formula  case  theory  remark  result
reaction Rh(cod)(Cp)* → Rh(cyclo[CH2CH2CHCHCH2CHCHCH])(Cp)* + H* on Rh(111) precovered with 5.1 H per nm²  1.57 nm² cell, cod: 1,5-cyclooctadiene  optB88-vdW//rev-vdW-DF2  the same calculation in rev-vdW-DF2 missed its lab check on clean surfaces' barriers; any barrier to entering the layer is left out  TS energy vs. gas-phase reactant -0.69 eV
Ru(0001)-(2×2) with 0.25 ML of O in hcp sites  N atom (bonded to H, C and N; donating an H bond to O) of intact adsorbed 1,2,4-triazole, at a coverage of 0.99/nm²  PBEsol ΔSCF on r²SCAN+rVV10 geometries  not checked against measurements  core-level N 1s binding-energy shift (relative to N bonded to H, C and N in gaseous triazole, after adding the adsorbate-free surface's work function) -1.60 eV
formation of 2 H* from surface-bound H<sub>2</sub> on the (110) facet of Mo with C<sub>6</sub>H<sub>6</sub> already adsorbed at an areal density of 1.1 nm⁻²  periodic surface cell of 1.75 square nanometres  rev-vdW-DF2  this method missed its lab check on clean surfaces' barriers  transition-state energy relative to the adsorbed reactant 0.09 eV; transition-state energy relative to the separately adsorbed products 1.15 eV; TS energy vs. gas-phase reactant -0.31 eV
a-HfO<sub>2</sub> slab with 6.7 surface OH per nm²  reaction MoO2Cl2 → MoO2Cl* + Cl*, 1.19 nm² periodic slab model  rev-vdW-DF2//r²SCAN+rVV10  not checked against measurements; one patch of a glass that a learned potential made; other bonds change too  energy change of reaction from isolated reactants to adsorbed products -1.47 eV